When an O atom (neighbours Zn at 1.84 Å (which has 3 O), Zn at 1.97 Å (5 O), In at 2.08 Å (5 O); 2.98 Å from the defect) at an O vacancy holding one H (charge +1; as H on metal; the missing O was bonded to 2 In, 1 Ga and 1 Zn; nearest metals Ga at 1.7 Å, In at 2.4 Å, Zn at 2.6 Å, In at 2.8 Å and Zn at 3.2 Å) in amorphous InGaZnO4 is calculated with LAK on r2SCAN geometries (remark: such values missed their lab check; a learned potential made the glass; the sign means little, as η is near 1), the ¹⁷O quadrupole coupling constant (C_Q) is 3.82 MHz and the electric-field-gradient (EFG) asymmetry η is 0.88.